Relaxed structures from a DFT study of Y on Al's site in Al2SbAs (P-4m2)

They can include metastable forms and reference structures, such as a clean host or a free molecule. Learned potentials proposed many of the starting structures, and made any amorphous part.

A periodic cell (Al23As12Sb12Y), relaxed in r2SCAN+rVV10 with forces of up to 0.11 eV/Å left:
48
Lattice="-4.1789 -8.3578 -5.9181 4.1789 -8.3578 5.9181 -8.3578 4.1789 5.9181" pbc="T T T"
Y -4.175 -6.244 -4.055
As -6.616 -6.279 -2.828
Al -2.125 -12.519 -1.651
Al -6.346 -8.386 -1.574
Al -6.362 -4.165 -1.582
Al -2.001 -8.368 -1.538
Al -2.013 -4.15 -1.537
Sb -4.183 -8.337 -0.056
Sb -4.191 -4.189 -0.063
Sb -8.399 -4.149 0.051
Al -4.198 -10.44 1.538
Al -0.02 -10.511 1.59
Al -8.339 -6.262 1.606
Al -4.168 -6.259 1.555
Al 0.006 -6.263 1.593
Al -8.212 -2.063 1.616
Al -4.126 -2.103 1.556
Al 0.046 -2.011 1.592
As -6.262 -10.453 2.926
As -2.126 -10.465 2.925
As 2.054 -10.486 2.946
As -6.234 -6.26 2.935
As -2.092 -6.268 2.93
As -2.06 -2.081 2.931
As 2.074 -6.279 2.961
As -10.425 -6.227 2.961
As -6.154 -2.094 2.972
As -10.109 -2.078 3.136
Al -6.249 -12.545 4.275
Al -6.236 -8.356 4.266
Al -2.107 -8.368 4.273
Al 2.047 -8.386 4.272
Al -6.252 -4.189 4.315
Al -2.093 -4.174 4.282
Al -6.258 0 4.322
Sb -8.361 -8.319 5.785
Sb -4.171 -8.364 5.902
Sb -0.026 -8.376 5.881
Sb -4.165 -4.182 5.91
Sb -0.017 -4.188 5.89
Sb -8.299 -4.21 5.98
Sb -8.306 0.041 5.982
Sb -4.206 -0.02 5.976
Al -4.238 -6.274 7.492
Al -0.15 -6.287 7.467
Al -4.203 -2.117 7.532
As -2.176 -6.286 8.861
Sb -4.19 -4.19 11.721

A periodic cell (Al23As12Sb12Y, charge +2), relaxed in r2SCAN+rVV10:
48
Lattice="-4.1789 -8.3578 -5.9181 4.1789 -8.3578 5.9181 -8.3578 4.1789 5.9181" pbc="T T T"
As -6.457 -6.331 -2.905
Al -2.21 -12.469 -1.699
Al -2.124 -8.447 -1.673
Al -6.268 -8.436 -1.624
Al -6.337 -4.259 -1.552
Al -2.009 -4.24 -1.552
Sb -4.16 -8.401 -0.053
Sb -4.158 -4.201 -0.072
Sb -8.396 -4.18 0.016
Al -8.326 -6.297 1.529
Al -4.094 -6.294 1.481
Al -0.028 -2.088 1.521
Y 0.026 -14.087 1.645
Al -4.216 -10.451 1.57
Al -8.238 -2.122 1.608
Al -4.129 -2.13 1.553
Al 0.027 -6.338 1.703
Al -0.004 -10.398 2.001
As -10.473 -6.272 2.809
As -6.173 -6.254 2.809
As -2.063 -2.152 2.918
As -6.175 -2.11 2.941
As -2.192 -10.479 3.048
As -6.291 -10.433 2.966
As -2.086 -6.346 2.957
As -10.218 -2.148 3.04
As 2.173 -10.449 3.076
Al -6.156 -8.282 4.206
Al -6.128 -4.224 4.216
Al -6.286 -12.528 4.318
Al -2.057 -4.221 4.291
Al -6.218 -0.029 4.296
Al -2.13 -8.379 4.385
Al 2.102 -8.334 4.408
Sb -8.359 -7.52 5.573
Sb -8.301 -4.476 5.755
Sb -8.334 -12.438 5.944
Sb -0.023 -8.37 5.936
Sb -4.14 -4.2 5.911
Sb -0.002 -4.21 5.937
Sb -8.285 -0.121 5.92
Sb -4.152 -0.04 5.901
Sb -4.221 -8.374 5.969
Al -4.187 -6.264 7.512
Al -0.112 -6.296 7.535
Al -4.168 -2.103 7.489
As -2.157 -6.272 8.912
As -6.219 -2.117 8.906

A periodic cell (Al23As12Sb12Y, charge -2), relaxed in r2SCAN+rVV10 with forces of up to 0.16 eV/Å left:
48
Lattice="-4.1789 -8.3578 -5.9181 4.1789 -8.3578 5.9181 -8.3578 4.1789 5.9181" pbc="T T T"
Y -4.199 -6.265 -3.77
As -6.737 -6.28 -2.76
Al -2.054 -12.533 -1.647
Al -6.313 -8.406 -1.606
Al -1.974 -8.373 -1.559
Al -6.323 -4.14 -1.622
Al -1.989 -4.138 -1.537
Sb -4.16 -8.328 -0.062
Sb -4.174 -4.196 -0.056
Sb -8.377 -4.141 0.021
Al -4.183 -10.434 1.533
Al 0.008 -10.565 1.582
Al -8.33 -6.259 1.582
Al -4.162 -6.264 1.573
Al 0.026 -6.265 1.584
Al -8.206 -2.063 1.592
Al -4.112 -2.107 1.564
Al 0.075 -1.97 1.592
As -6.256 -10.448 2.914
As -2.104 -10.442 2.916
As -6.243 -6.259 2.943
As -2.071 -6.267 2.935
As -2.037 -2.1 2.929
As 2.068 -10.481 2.966
As 2.082 -6.288 2.966
As -10.393 -6.236 2.971
As -6.153 -2.092 2.964
As -10.014 -2.069 3.189
Al -6.279 -12.53 4.288
Al -6.27 -8.361 4.279
Al -2.087 -8.361 4.261
Al 2.101 -8.384 4.288
Al -6.255 -4.181 4.315
Al -2.072 -4.179 4.272
Al -6.251 0.001 4.321
Sb -8.358 -12.462 5.871
Sb -8.345 -8.432 5.866
Sb -4.166 -8.356 5.884
Sb -0.006 -8.38 5.881
Sb -4.155 -4.183 5.899
Sb 0.015 -4.18 5.873
Sb -8.289 -4.229 5.997
Sb -4.18 -0.03 5.959
Sb -8.287 0.057 5.999
Al -4.244 -6.273 7.493
Al -0.176 -6.277 7.451
Al -4.205 -2.116 7.526
As -2.191 -6.275 8.868

A periodic cell (Al23As12Sb12Y, charge -2, atomic moments summing to 0.6 μB), relaxed in r2SCAN+rVV10 with forces of up to 0.15 eV/Å left:
48
Lattice="-4.1789 -8.3578 -5.9181 4.1789 -8.3578 5.9181 -8.3578 4.1789 5.9181" pbc="T T T"
Y -4.237 -6.264 -3.806
As -6.737 -6.278 -2.775
Al -6.342 -4.135 -1.655
Al -2.07 -12.526 -1.64
Al -6.331 -8.407 -1.637
Al -1.959 -8.365 -1.552
Al -1.976 -4.15 -1.532
Sb -4.169 -8.324 -0.088
Sb -4.183 -4.198 -0.081
Sb -8.383 -4.141 0.004
Al -4.196 -10.431 1.515
Al -4.125 -2.11 1.543
Al -0.007 -10.545 1.599
Al -8.341 -6.253 1.57
Al -4.177 -6.263 1.551
Al 0.01 -6.268 1.612
Al -8.216 -2.065 1.577
Al 0.059 -1.994 1.598
As -6.269 -10.446 2.908
As -2.127 -10.423 2.905
As -6.256 -6.26 2.932
As -2.103 -6.265 2.924
As -2.062 -2.112 2.917
As 2.068 -10.486 2.971
As 2.084 -6.289 2.978
As -10.398 -6.23 2.971
As -6.164 -2.096 2.953
As -10.031 -2.068 3.167
Al -2.112 -8.354 4.244
Al -6.287 -12.53 4.275
Al -6.295 -8.361 4.269
Al 2.09 -8.389 4.295
Al -6.269 -4.182 4.307
Al -2.092 -4.182 4.256
Al -6.256 -0.003 4.312
Sb -8.359 -12.489 5.871
Sb -8.356 -8.401 5.87
Sb -4.188 -8.357 5.87
Sb -0.029 -8.38 5.869
Sb -4.17 -4.178 5.893
Sb -0.008 -4.182 5.867
Sb -4.183 -0.029 5.948
Sb -8.288 -4.22 6.008
Sb -8.284 0.038 6.006
Al -4.258 -6.276 7.481
Al -0.185 -6.28 7.45
Al -4.214 -2.11 7.521
As -2.208 -6.28 8.859

A periodic cell (Al23As12Sb12Y, charge -1, atomic moments summing to 0.3 μB), relaxed in r2SCAN+rVV10 with forces of up to 0.12 eV/Å left:
48
Lattice="-4.1789 -8.3578 -5.9181 4.1789 -8.3578 5.9181 -8.3578 4.1789 5.9181" pbc="T T T"
Y -4.185 -6.247 -3.905
As -6.69 -6.279 -2.792
Al -2.095 -12.526 -1.66
Al -6.341 -8.394 -1.586
Al -1.993 -8.376 -1.552
Al -6.352 -4.152 -1.598
Al -2.006 -4.142 -1.543
Sb -4.177 -8.336 -0.062
Sb -4.186 -4.19 -0.061
Sb -8.399 -4.145 0.031
Al -4.197 -10.441 1.533
Al -0.009 -10.544 1.572
Al -8.344 -6.257 1.591
Al -4.172 -6.261 1.558
Al 0.007 -6.265 1.581
Al -8.216 -2.062 1.598
Al -4.126 -2.1 1.557
Al 0.049 -1.989 1.579
As -6.266 -10.451 2.918
As -2.117 -10.458 2.916
As 2.056 -10.486 2.947
As -6.245 -6.256 2.935
As -2.089 -6.268 2.929
As -2.055 -2.086 2.929
As 2.068 -6.285 2.958
As -10.423 -6.23 2.958
As -6.161 -2.092 2.963
As -10.049 -2.075 3.174
Al -6.278 -12.539 4.281
Al -6.261 -8.356 4.268
Al -2.1 -8.367 4.264
Al 2.074 -8.387 4.271
Al -6.258 -4.182 4.315
Al -2.085 -4.176 4.274
Al -6.261 0 4.32
Sb -8.361 -8.38 5.81
Sb -4.176 -8.36 5.886
Sb -0.016 -8.377 5.873
Sb -4.163 -4.183 5.9
Sb -0.002 -4.184 5.875
Sb -8.302 -4.221 5.984
Sb -8.306 0.049 5.985
Sb -4.202 -0.024 5.968
Al -4.243 -6.275 7.488
Al -0.168 -6.283 7.452
Al -4.211 -2.117 7.525
As -2.186 -6.282 8.861
Sb -4.194 -4.141 11.75

A periodic cell (Al23As12Sb12Y, charge +1, atomic moments summing to 0.5 μB), relaxed in r2SCAN+rVV10 with forces of up to 0.24 eV/Å left:
48
Lattice="-4.1789 -8.3578 -5.9181 4.1789 -8.3578 5.9181 -8.3578 4.1789 5.9181" pbc="T T T"
As -6.653 -6.358 -2.87
Al -2.182 -12.534 -1.679
Al -6.355 -8.443 -1.593
Al -6.441 -4.241 -1.572
Al -2.022 -8.403 -1.541
Al -1.943 -4.191 -1.51
Sb -4.197 -8.374 -0.073
Sb -4.198 -4.225 -0.126
Sb -0.012 -16.406 0.121
Sb -8.433 -4.166 0.068
Al -4.21 -10.469 1.52
Al -4.16 -6.281 1.506
Al -4.131 -2.119 1.514
Al -8.336 -6.28 1.602
Al 0.016 -6.265 1.625
Al -8.187 -2.078 1.606
Al 0.031 -1.925 1.605
Al 0.012 -10.431 1.687
Y -0.004 -14.009 2.173
As -2.143 -10.526 2.929
As -6.264 -10.449 2.925
As -2.103 -6.309 2.909
As -10.427 -6.238 2.948
As -6.213 -6.234 2.898
As -2.078 -2.127 2.908
As 2.1 -10.465 3.03
As 2.095 -6.303 2.969
As -6.14 -2.087 2.955
As -10.069 -2.13 3.129
Al -6.154 -8.333 4.206
Al -2.107 -8.4 4.272
Al -6.208 -4.177 4.294
Al -2.1 -4.215 4.266
Al -6.241 0.009 4.317
Al -6.335 -12.477 4.369
Al 2.099 -8.327 4.41
Sb -8.335 -8.14 5.64
Sb -4.164 -8.365 5.915
Sb -0.056 -8.364 5.9
Sb -8.285 -4.216 5.932
Sb -4.157 -4.189 5.912
Sb -0.036 -4.216 5.885
Sb -4.198 -0.025 5.965
Sb -8.265 0.073 6.003
Al -4.238 -6.267 7.504
Al -0.236 -6.279 7.501
Al -4.192 -2.113 7.518
As -2.232 -6.234 8.937

A periodic cell (Al23As12Sb12Y, charge +1, atomic moments summing to 0.5 μB), relaxed in r2SCAN+rVV10 with forces of up to 0.15 eV/Å left:
48
Lattice="-4.1789 -8.3578 -5.9181 4.1789 -8.3578 5.9181 -8.3578 4.1789 5.9181" pbc="T T T"
As -6.621 -6.327 -2.857
Al -2.188 -12.526 -1.707
Al -6.342 -8.426 -1.597
Al -2.044 -8.398 -1.565
Al -6.38 -4.215 -1.586
Al -2.002 -4.182 -1.55
Sb -4.196 -8.365 -0.068
Sb -4.191 -4.201 -0.096
Sb -8.412 -4.169 0.03
Al -4.201 -10.46 1.52
Al -4.156 -6.27 1.51
Al -4.135 -2.116 1.531
Al -8.347 -6.28 1.58
Al -0.004 -6.274 1.601
Al -8.212 -2.086 1.599
Al 0.015 -1.993 1.577
Al -0.011 -10.448 1.667
Y -0.007 -14.286 1.893
As -6.268 -10.463 2.905
As -2.142 -10.498 2.931
As -2.103 -6.299 2.917
As -10.447 -6.232 2.912
As -6.224 -6.247 2.879
As -6.161 -2.098 2.947
As -2.078 -2.116 2.914
As 2.084 -10.479 2.976
As -10.11 -2.117 3.11
Al -6.174 -8.348 4.195
Al -6.283 -12.527 4.296
Al -2.105 -8.389 4.275
Al 2.064 -8.362 4.32
Al -6.222 -4.194 4.281
Al -2.094 -4.203 4.266
Al -6.251 -0.005 4.301
Sb -8.356 -8.08 5.612
Sb -8.368 -12.424 5.882
Sb -4.178 -8.371 5.897
Sb -0.035 -8.377 5.883
Sb -8.304 -4.222 5.908
Sb -4.163 -4.192 5.894
Sb -0.024 -4.208 5.881
Sb -4.203 -0.032 5.944
Sb -8.299 0.035 5.951
Al -4.235 -6.273 7.486
Al -0.181 -6.292 7.475
Al -4.201 -2.119 7.506
As -2.199 -6.271 8.878
As -6.279 -2.119 8.859

A periodic cell (Al23As12Sb12Y, charge +1, atomic moments summing to 0.5 μB), relaxed in r2SCAN+rVV10 with forces of up to 0.26 eV/Å left:
48
Lattice="-4.1789 -8.3578 -5.9181 4.1789 -8.3578 5.9181 -8.3578 4.1789 5.9181" pbc="T T T"
As -6.657 -6.363 -2.831
Al -2.187 -12.549 -1.684
Al -6.358 -8.447 -1.575
Al -6.425 -4.243 -1.559
Al -2.036 -8.419 -1.541
Al -1.978 -4.2 -1.514
Sb -4.203 -8.385 -0.058
Sb -4.204 -4.231 -0.106
Sb -0.016 -16.394 0.132
Sb -8.441 -4.177 0.075
Al -4.213 -10.482 1.534
Al -4.163 -6.291 1.52
Al -4.138 -2.132 1.54
Al -8.353 -6.3 1.608
Al 0.002 -6.276 1.623
Al -8.217 -2.093 1.623
Al 0.009 -1.921 1.596
Al 0.005 -10.459 1.705
Y -0.016 -14.083 2.102
As -6.273 -10.483 2.934
As -2.144 -10.532 2.945
As -6.22 -6.265 2.898
As -2.107 -6.32 2.926
As -10.456 -6.245 2.94
As -2.081 -2.129 2.925
As 2.09 -10.485 3.03
As 2.076 -6.327 2.978
As -6.156 -2.108 2.965
As -10.093 -2.14 3.147
Al -6.173 -8.367 4.213
Al -2.107 -8.405 4.292
Al -6.217 -4.207 4.293
Al -2.099 -4.222 4.277
Al -6.255 -0.007 4.323
Al -6.348 -12.512 4.375
Al 2.113 -8.352 4.408
Sb -8.351 -8.143 5.651
Sb -4.178 -8.387 5.92
Sb -0.036 -8.385 5.908
Sb -8.296 -4.243 5.942
Sb -4.163 -4.211 5.915
Sb -0.031 -4.232 5.898
Sb -4.209 -0.054 5.979
Sb -8.29 0.07 6.005
Al -4.244 -6.291 7.511
Al -0.209 -6.304 7.509
Al -4.207 -2.143 7.532
As -2.225 -6.257 8.925

A periodic cell (Al23As12Sb12Y), relaxed in r2SCAN+rVV10 with forces of up to 0.15 eV/Å left:
48
Lattice="-4.1789 -8.3578 -5.9181 4.1789 -8.3578 5.9181 -8.3578 4.1789 5.9181" pbc="T T T"
Y -4.179 -6.147 -3.987
As -2.086 -10.42 -2.95
As -6.692 -6.3 -2.859
Al -2.142 -12.527 -1.636
Al -6.392 -8.401 -1.601
Al -6.418 -4.179 -1.612
Al -2.009 -8.387 -1.53
Al -2.009 -4.164 -1.528
Sb -4.219 -8.347 -0.09
Sb -4.228 -4.203 -0.105
Sb -8.429 -4.158 0.036
Sb 0.047 -8.38 0.066
Sb 0.043 -4.142 0.068
Al -4.246 -10.45 1.511
Al -4.209 -6.268 1.522
Al -4.16 -2.106 1.516
Al -0.033 -10.483 1.606
Al -8.368 -6.266 1.595
Al -0.018 -6.262 1.603
Al -8.225 -2.073 1.595
Al 0.025 -2.021 1.598
As -6.296 -10.45 2.924
As -2.172 -10.47 2.902
As -6.262 -6.256 2.923
As -2.137 -6.274 2.908
As -2.101 -2.096 2.904
As 2.04 -10.48 2.977
As 2.054 -6.283 2.973
As -6.171 -2.097 2.951
As -10.072 -2.098 3.16
Al -6.31 -12.529 4.303
Al -2.15 -8.373 4.254
Al 2.042 -8.372 4.315
Al -6.262 -8.348 4.261
Al -6.274 -4.184 4.307
Al -2.139 -4.182 4.261
Al -6.282 -0.003 4.311
Sb -8.373 -8.275 5.783
Sb -4.202 -8.365 5.897
Sb -0.075 -8.367 5.862
Sb 4.139 -8.331 5.88
Sb -4.196 -4.186 5.905
Sb -0.064 -4.196 5.863
Sb -4.234 -0.024 5.965
Al -4.276 -6.276 7.492
Al -0.232 -6.282 7.452
Al -4.233 -2.116 7.523
As -2.23 -6.271 8.878

A periodic cell (Al23As12Sb12Y, charge -1, atomic moments summing to 0.3 μB), relaxed in r2SCAN+rVV10 with forces of up to 0.19 eV/Å left:
48
Lattice="-4.1789 -8.3578 -5.9181 4.1789 -8.3578 5.9181 -8.3578 4.1789 5.9181" pbc="T T T"
As -6.664 -6.32 -2.817
Al -2.122 -12.506 -1.683
Al -6.338 -8.403 -1.57
Al -6.342 -4.174 -1.616
Al -1.998 -4.164 -1.571
Al -1.98 -8.4 -1.527
Sb -4.17 -8.34 -0.053
Sb -4.175 -4.186 -0.078
Sb -0.015 -16.533 0.036
Sb -8.379 -4.152 0.018
Sb 0.064 -8.389 0.096
Al -4.197 -10.44 1.544
Al -4.153 -6.244 1.544
Al -4.118 -2.095 1.549
Al 0.013 -10.542 1.611
Al -8.339 -6.251 1.596
Al 0.013 -6.234 1.583
Al -8.194 -2.077 1.594
Al 0.038 -1.946 1.567
Y 0.007 -14.277 2.043
As -2.121 -10.456 2.921
As -6.262 -10.444 2.931
As -2.082 -6.258 2.932
As -10.434 -6.22 2.943
As -6.222 -6.222 2.916
As -2.054 -2.087 2.932
As 2.086 -10.458 2.981
As 2.07 -6.274 2.963
As -6.148 -2.084 2.967
As -10.041 -2.129 3.154
Al -6.215 -8.322 4.235
Al -6.313 -12.506 4.336
Al -2.099 -8.361 4.271
Al 2.119 -8.348 4.324
Al -6.258 -4.169 4.328
Al -2.081 -4.172 4.285
Al -6.251 0.013 4.324
Sb -8.346 -8.247 5.696
Sb -4.167 -8.353 5.903
Sb -0.015 -8.362 5.879
Sb -4.159 -4.173 5.907
Sb 0.001 -4.184 5.887
Sb -4.2 -0.023 5.979
Sb -8.306 0.079 5.972
Al -4.234 -6.258 7.502
Al -0.182 -6.276 7.476
Al -4.207 -2.112 7.538
As -2.194 -6.25 8.896

A periodic cell (Al23As12Sb12Y, charge +2), relaxed in r2SCAN+rVV10 with forces of up to 0.12 eV/Å left:
48
Lattice="-4.1789 -8.3578 -5.9181 4.1789 -8.3578 5.9181 -8.3578 4.1789 5.9181" pbc="T T T"
As -6.663 -6.377 -2.894
Al -2.18 -12.529 -1.676
Al -6.345 -8.468 -1.624
Al -6.45 -4.263 -1.572
Al -2.029 -8.405 -1.543
Al -1.928 -4.182 -1.495
Sb -4.205 -8.382 -0.084
Sb -4.198 -4.236 -0.137
Sb -0.01 -16.364 0.12
Sb -8.443 -4.162 0.069
Al -4.207 -10.475 1.522
Al -4.158 -6.287 1.504
Al -4.129 -2.12 1.505
Al -8.335 -6.282 1.613
Al 0.018 -6.279 1.639
Al -8.174 -2.072 1.614
Al 0.032 -1.918 1.614
Al 0.005 -10.437 1.714
Y 0.012 -13.988 2.267
As -2.15 -10.545 2.934
As -6.26 -10.435 2.92
As -2.106 -6.334 2.904
As -10.425 -6.23 2.944
As -6.213 -6.236 2.894
As -2.077 -2.152 2.891
As 2.094 -10.455 3.039
As -6.131 -2.079 2.95
As -10.04 -2.123 3.148
Al -6.168 -8.325 4.216
Al -2.108 -8.418 4.271
Al -6.21 -4.171 4.278
Al -2.099 -4.24 4.254
Al -6.246 0.025 4.298
Al -6.339 -12.453 4.365
Al 2.102 -8.313 4.413
Sb -8.345 -8.176 5.667
Sb -4.17 -8.354 5.913
Sb -0.057 -8.361 5.891
Sb -8.286 -4.235 5.911
Sb -4.162 -4.184 5.895
Sb -0.04 -4.217 5.872
Sb -4.193 -0.013 5.931
Sb -8.247 0.07 6.01
Al -4.249 -6.252 7.519
Al -0.256 -6.28 7.498
Al -4.18 -2.106 7.521
As -2.245 -6.212 8.94
As -6.253 -2.112 8.879

A periodic cell (Al47As24Sb24Y), relaxed in r2SCAN+rVV10 with forces of up to 0.13 eV/Å left:
96
Lattice="0 8.3578 11.8363 8.3578 -12.5367 0 8.3578 12.5367 0" pbc="T T T"
Sb 4.179 -4.171 0.002
Sb 8.359 -4.161 0.018
Sb 12.539 -4.172 0
Sb 8.36 0.013 0.017
Sb 8.36 8.356 0.009
Al 8.359 -6.274 1.581
Al 4.189 -2.082 1.599
Al 8.362 -2.073 1.61
Al 12.533 -2.081 1.596
Al 4.309 2.094 1.589
Al 8.359 2.101 1.598
Al 12.411 2.093 1.588
Al 4.185 6.27 1.59
Al 8.358 6.264 1.594
Al 12.531 6.27 1.589
Al 8.36 10.458 1.592
Y 8.361 -10.436 1.867
As 6.265 -6.269 2.951
As 10.452 -6.268 2.954
As 6.27 -2.085 2.97
As 10.451 -2.084 2.97
As 6.331 2.093 2.983
As 10.387 2.092 2.98
As 6.27 6.271 2.958
As 10.445 6.273 2.957
As 6.264 10.457 2.96
As 10.454 10.458 2.96
As 2.431 2.095 3.134
As 14.291 2.093 3.128
Al 6.267 -4.182 4.323
Al 10.449 -4.181 4.325
Al 6.28 -0.001 4.34
Al 10.44 0 4.339
Al 6.282 4.189 4.33
Al 10.435 4.188 4.325
Al 6.27 8.363 4.32
Al 10.448 8.364 4.319
Al 2.169 -0.024 4.377
Al 14.554 -0.024 4.375
Al 2.164 4.217 4.372
Al 14.551 4.215 4.367
Sb 8.356 -8.367 5.879
Sb 8.357 -4.18 5.918
Sb 8.36 -0.003 5.943
Sb 8.362 4.191 5.933
Sb 4.184 8.356 5.918
Sb 8.359 8.365 5.915
Sb 12.535 8.356 5.918
Sb 8.361 12.56 5.884
Sb 4.225 -0.02 5.981
Sb 12.498 -0.021 5.979
Sb 4.227 4.214 5.963
Sb 12.489 4.212 5.959
Al 8.359 -6.277 7.497
Al 8.359 -2.098 7.526
Al 4.176 2.106 7.52
Al 8.361 2.097 7.524
Al 12.545 2.106 7.517
Al 4.211 6.288 7.541
Al 8.357 6.282 7.522
Al 12.505 6.287 7.537
Al 4.169 10.424 7.542
Al 12.551 10.424 7.542
Al 8.36 10.465 7.496
Al 8.359 14.637 7.503
As 6.274 -2.106 8.892
As 10.444 -2.103 8.891
As 6.259 2.108 8.873
As 10.463 2.109 8.872
As 2.1 6.257 8.858
As 6.285 6.285 8.902
As 10.429 6.284 8.898
As 14.615 6.257 8.854
As 6.278 10.453 8.875
As 10.441 10.453 8.875
As 6.277 14.639 8.873
As 10.44 14.638 8.873
Al 6.246 0.012 10.213
Al 10.47 0.013 10.214
Al 2.088 4.185 10.243
Al 14.629 4.187 10.242
Al 2.1 8.335 10.226
Al 14.612 8.332 10.224
Al 10.432 8.369 10.249
Al 6.276 12.548 10.229
Al 10.442 12.547 10.23
Al 6.273 4.186 10.252
Al 10.444 4.186 10.251
Al 6.284 8.371 10.251
Sb 8.357 0.051 11.739
Sb 8.356 -4.226 11.759
Sb 4.186 8.36 11.831
Sb 12.528 8.362 11.83
Sb 4.193 12.54 11.826
Sb 8.359 12.54 11.83
Sb 12.527 12.538 11.827

A periodic cell (Al47As24Sb24Y), relaxed in r2SCAN+rVV10 with forces of up to 0.15 eV/Å left:
96
Lattice="0 8.3578 11.8363 8.3578 -12.5367 0 8.3578 12.5367 0" pbc="T T T"
Sb 4.18 -4.171 -0.001
Sb 8.362 -4.157 0.014
Sb 12.544 -4.169 -0.001
Sb 8.361 0.017 0.012
Sb 8.361 8.369 0.008
Al 8.369 -6.269 1.574
Al 4.196 -2.082 1.592
Al 8.368 -2.07 1.602
Al 12.539 -2.081 1.594
Al 4.325 2.095 1.583
Al 8.369 2.107 1.589
Al 12.405 2.092 1.58
Al 4.194 6.271 1.585
Al 8.366 6.274 1.587
Al 12.539 6.27 1.583
Al 8.37 10.469 1.592
Y 8.371 -10.383 1.876
As 6.272 -6.268 2.945
As 10.46 -6.271 2.95
As 6.276 -2.084 2.965
As 10.454 -2.084 2.966
As 6.346 2.094 2.978
As 10.387 2.095 2.98
As 6.277 6.272 2.955
As 10.452 6.273 2.953
As 6.27 10.454 2.957
As 10.465 10.455 2.96
As 2.45 2.091 3.129
As 14.281 2.088 3.12
Al 6.273 -4.182 4.316
Al 10.456 -4.182 4.318
Al 6.284 0 4.332
Al 10.447 0 4.332
Al 6.282 4.188 4.322
Al 10.442 4.19 4.322
Al 6.271 8.362 4.315
Al 10.456 8.361 4.316
Al 2.177 -0.025 4.372
Al 14.552 -0.028 4.367
Al 2.176 4.214 4.368
Al 14.551 4.213 4.356
Sb 8.358 -8.357 5.874
Sb 8.362 -4.177 5.913
Sb 8.365 -0.003 5.936
Sb 8.361 4.192 5.928
Sb 4.186 8.36 5.917
Sb 8.362 8.366 5.909
Sb 12.541 8.361 5.915
Sb 8.362 12.556 5.878
Sb 4.232 -0.022 5.98
Sb 12.5 -0.023 5.98
Sb 4.231 4.22 5.97
Sb 12.498 4.223 5.96
Al 8.365 -6.273 7.494
Al 8.366 -2.097 7.521
Al 4.184 2.105 7.516
Al 8.367 2.097 7.515
Al 12.553 2.109 7.509
Al 4.214 6.3 7.545
Al 8.365 6.284 7.513
Al 12.517 6.298 7.54
Al 4.173 10.422 7.542
Al 12.56 10.422 7.539
Al 8.367 10.464 7.487
Al 8.368 14.639 7.49
As 6.282 -2.103 8.89
As 10.447 -2.105 8.89
As 6.265 2.109 8.871
As 10.469 2.115 8.862
As 2.101 6.265 8.864
As 6.295 6.288 8.898
As 10.433 6.286 8.896
As 14.624 6.262 8.861
As 6.285 10.456 8.87
As 10.446 10.453 8.869
As 6.287 14.64 8.865
As 10.444 14.638 8.87
Al 6.251 0.013 10.21
Al 10.484 0.017 10.2
Al 2.09 4.188 10.238
Al 6.277 4.188 10.247
Al 10.448 4.187 10.245
Al 14.634 4.186 10.236
Al 2.096 8.34 10.236
Al 14.621 8.339 10.231
Al 6.286 8.374 10.245
Al 10.437 8.371 10.243
Al 10.446 12.547 10.224
Al 6.282 12.55 10.224
Sb 8.372 0.072 11.722
Sb 8.355 -4.198 11.785
Sb 4.19 8.363 11.831
Sb 12.53 8.359 11.83
Sb 4.199 12.541 11.825
Sb 12.529 12.54 11.825
Sb 8.364 12.551 11.827

A periodic cell (Al23As12Sb12Y, charge +2), relaxed in HSE06 with forces of up to 0.14 eV/Å left:
48
Lattice="-4.1789 -8.3578 -5.9181 4.1789 -8.3578 5.9181 -8.3578 4.1789 5.9181" pbc="T T T"
As -6.439 -6.322 -2.911
Al -2.218 -12.459 -1.699
Al -2.128 -8.445 -1.674
Al -6.271 -8.427 -1.624
Al -6.332 -4.257 -1.553
Al -2.021 -4.24 -1.552
Sb -4.165 -8.399 -0.053
Sb -4.163 -4.194 -0.067
Sb -8.396 -4.174 0.017
Al -8.326 -6.294 1.529
Al -4.097 -6.29 1.477
Al -0.027 -2.094 1.523
Y 0.023 -14.089 1.639
Al -4.219 -10.451 1.566
Al -8.25 -2.121 1.61
Al -4.128 -2.127 1.556
Al 0.03 -6.333 1.716
Al -0.008 -10.415 2.014
As -10.473 -6.266 2.81
As -6.172 -6.26 2.808
As -6.179 -2.109 2.939
As -2.062 -2.145 2.921
As -2.199 -10.477 3.049
As -6.292 -10.434 2.968
As -2.089 -6.342 2.955
As -10.236 -2.143 3.038
Al -6.152 -8.282 4.208
Al -6.125 -4.228 4.211
Al -6.288 -12.533 4.318
Al -2.051 -4.216 4.29
Al -6.215 -0.028 4.296
Al -2.125 -8.376 4.383
Al 2.106 -8.337 4.409
Sb -8.361 -7.511 5.565
Sb -8.3 -4.52 5.748
Sb -0.017 -8.372 5.934
Sb -4.135 -4.197 5.906
Sb -0.003 -4.215 5.943
Sb -8.291 -0.125 5.92
Sb -4.15 -0.04 5.907
Sb -8.332 -12.446 5.953
Sb -4.215 -8.373 5.968
Al -4.187 -6.26 7.506
Al -0.1 -6.301 7.534
Al -4.166 -2.105 7.487
As -2.153 -6.274 8.902
As -6.213 -2.113 8.914
As -6.185 -6.272 8.992
